## low-density non-crystalline InGaZnO$_{4}$ (mass density 4.75 g/cm³), In atom (neighbours O at 2.07, 2.14 and 2.14 Å; nearest metal In at 3.11 Å; 2.99 Å from the defect) with the most spin in its sphere at an O vacancy holding one H (charge 0; as H on metal; the missing O was bonded to 2 In and 1 Ga; nearest metals Ga at 1.8 Å, In at 2.3 Å, Zn at 2.9 Å, In at 3.0 Å and Ga at 3.1 Å)
LAK on r2SCAN geometries results
remark: a learned potential made the glass; this form is never the stable one in HSE06
integrated s spin density within the atom's PAW sphere: 0.234 electrons
p-projected spin density integrated over the atomic PAW sphere: 0.085 electrons
d-orbital spin population in the atom's PAW sphere: -0.004 electrons